Computed values

LaCoPtSi2 (space group P4/nmm), spins alternating (100) planes by GGA-PBEsol → computed band gap 0.00 eV